Simulation summary

[HSE06 on r²SCAN geometries] amorphous InGaZnO4 of low density (4.75 g/cm³), O atom (neighbours Ga at 1.84 Å (which has 3 O), Ga at 1.85 Å (4 O), Ga at 1.95 Å (4 O); 2.67 Å from the defect) at an O vacancy (charge +1; the missing O was bonded to 2 In and 1 Ga; nearest metals In at 1.6 Å, Ga at 1.9 Å, Zn at 2.5 Å, In at 2.8 Å and Ga at 3.0 Å) (remark: not checked against measurements; a learned potential made the glass; this form is never the stable one in HSE06): isotropic ¹⁷O hyperfine coupling = -26.8 MHz, principal ¹⁷O hyperfine value (smallest in size) = -16.5 MHz, principal ¹⁷O hyperfine value (middle in size) = -17.0 MHz, principal ¹⁷O hyperfine value (largest in size) = -46.9 MHz